formula; space group; system; method; result
rock-salt ZrC; Fm-3m; (100) surface; the study of adsorption in BEEF-vdW (on RPBE's structures); σ_BEEF-vdW(ΔE_ads(O)) 0.13 eV
PrPt3B; P4mm; (111) surface; the study of adsorption in BEEF-vdW (on RPBE's structures); "σ_BEEF-vdW(ΔE_ads(O)) 0.21 eV; σ(E_ads) of OOH from the BEEF-vdW ensemble 0.48 eV; BEEF-vdW error estimate for the adsorption energy of O relative to that of OOH 0.38 eV"